DFT results

compound & space group & method & remark & result \\
\hline
Ba$_{2}$PtNiSb$_{2}$ & No. 187 & LDA & - & theoretical E$_{g}$ 0.00 eV \\
C$_{6}$H$_{8}$Ga$_{2}$O$_{4}$ & No. 2 & r2SCAN+D3(BJ) & without LO-TO splitting & highest-frequency Γ mode without LO–TO splitting 3534 cm-1 \\